Computed values

| formula | space group | case | theory | result | observed |
|---|---|---|---|---|---|
| Ce3MnC3 | Cmcm | (010) surface | r2SCAN | surface energy per unit area 1.03 J/m2 | - |
| Ag$_{4}$Au$_{2}$Bi | Cmcm | - | r2SCAN | heat of formation 0.00 eV/atom | - |
| Lu2ZrS5 | Pnma | - | r²SCAN+rVV10 with the gap of HSE06, with independent particles | largest principal value of the long-wavelength refractive index n$_{∞}$ 2.89; single-oscillator energy E$_{0}$ 5.3 eV | - |
| ScGe$_{2}$SbSe$_{5}$ | P3m1 | - | Meep, on r²SCAN+rVV10 with the gap of HSE06 | wire-grid extinction ratio (ER) at λ = 365 nm 38.7 dB; wire-grid polarizer transmittance at 365 nm 67 % | - |
| Be$_{2}$PoSe | I$\bar{4}$2d | (102) surface plane | r2SCAN | ionisation energy 5.44 eV | - |
| LaMg$_{2}$NbN$_{4}$ | Pmn2$_{1}$ | - | Boltzmann equation in r²SCAN | relative coherence contribution to the lattice thermal conductivity at 300 K (BTE, r2SCAN) 2.35 %; κ$_{ph}$ anisotropy ratio (max/min, 300 K, r2SCAN-BTE) 2.14; minimum principal component of κ$_{ph}$(300 K) from the BTE at the r²SCAN level 5.58 W m⁻¹ K⁻¹; r2SCAN average phonon linewidth-to-frequency ratio at 300 K 1.2 %; mean κ$_{lat}$ at T = 300 K obtained by solving the phonon Boltzmann equation with r2SCAN force constants 8.65 W m⁻¹ K⁻¹ | - |
| α-AlF$_{3}$ | - | temperature: 300 | r2SCAN | phonon thermal conductivity κ$_{ph}$ in the direction where it is highest, from the Boltzmann equation with r2SCAN at 300 K 25.59 W m⁻¹ K⁻¹; direction-averaged phonon thermal conductivity of the isotopically pure crystal at 300 K from the Boltzmann transport equation with r2SCAN 20.69 W m⁻¹ K⁻¹; proportion of heat-carrying phonon scattering due to four-phonon interactions in an r2SCAN BTE calculation at 300 K 7.0 %; thermal-conductivity-weighted median phonon mean free path at 300 K from r2SCAN BTE calculations 12.7 nm; r2SCAN phonon thermal conductivity in the a direction at 300 K from Boltzmann transport theory 18.24 W m⁻¹ K⁻¹; component of the lattice thermal conductivity tensor along b at 300 K (DFT-r2SCAN, BTE) 18.24 W m⁻¹ K⁻¹ | AlF3 (phase not stated): thermal conductivity = 0.31 W/(m K) (cross-plane, 0.194-0.544 um film on sapphire) |
| LuScPdB3C3Bi | R3 | (01-15) surface | r2SCAN | surface energy per unit area 1.46 J/m2 | - |
| Tl$_{2}$Sb$_{2}$O(PO$_{4}$)$_{2}$ | C2/c | - | r2SCAN | crystallographic density D$_{x}$ 5.18 g/cm^3; atomisation energy per atom 4.59 eV/atom | - |
| Ac$_{4}$As$_{3}$ | Pm$\bar{3}$m | - | r²SCAN+rVV10 | net magnetization 0.00 μB per atom | - |
| Ag$_{3}$SF$_{2}$ | Immm | - | r2SCAN | net magnetization 0.00 μB per atom | - |
| W$_{2}$Be$_{2}$C$_{3}$ | P6$_{3}$/mmc | - | r²SCAN, from the elastic constants | polycrystalline P-wave velocity V$_{P}$ 7.75 km/s; shear-wave speed in the polycrystal 4.87 km/s; Debye temperature (T$_{D}$) derived from the elastic tensor 775 K | - |
| LaScSb2 | R-3m | spin-orbit: if heavy | Eliashberg theory (on r²SCAN's linear response, with PBEsol's spin-orbit correction) | isotropic Eliashberg T$_{c}$ (r2SCAN, SOC-corrected where applicable) 0.0 K; r2SCAN superconducting critical temperature from the anisotropic Eliashberg equations with any spin–orbit coupling (SOC) correction applied 0.0 K; r2SCAN e-ph coupling parameter λ (incl. SOC correction, if any) 0.10; r2SCAN logarithmically averaged phonon energy ħω_log, with the spin-orbit coupling correction if any 15.0 meV; Sommerfeld coefficient γ (r2SCAN, SOC-corrected where applicable) 1.30 mJ/(mol K²); product λ⟨ω²⟩ of EPC constant and mean square phonon frequency 30 meV² | - |
| HfSnS$_{2}$ | P6$_{3}$/mmc | - | r²SCAN+rVV10 | bulk modulus B$_{0}$ 67 GPa | - |
| Co$_{4}$Ni$_{4}$Pd | I4/mmm | - | r2SCAN | crystallographic density D$_{x}$ 9.54 g/cm^3; energy above the lowest-energy combination of other phases 51 meV atom⁻¹; atomisation energy per atom 4.57 eV/atom; DOS(E$_{F}$) 0.85 per eV per atom | - |
| LiBiS$_{2}$ | R$\bar{3}$m | - | r2SCAN | crystallographic density D$_{x}$ 5.40 g/cm^3; energy above the lowest-energy combination of other phases -5 meV atom⁻¹; atomisation energy per atom 3.29 eV/atom | - |